Calculated properties

DFT (r2SCAN) run on yttrium tungsten nitride YWN3 [P21/m] finished: valence-band separation Ev1 − Ev2 = 0.49 eV
r2SCAN+rVV10 run on CaCuCl3 [C2/c] finished: valence-band separation Ev1 − Ev2 = 0.01 eV
r2SCAN+rVV10 run on C14H18I2N2P2 [P21] finished: valence-band separation Ev1 − Ev2 = 0.00 eV
r2SCAN+rVV10 run on C12H23NO4 [Cc] finished: valence-band separation Ev1 − Ev2 = 0.00 eV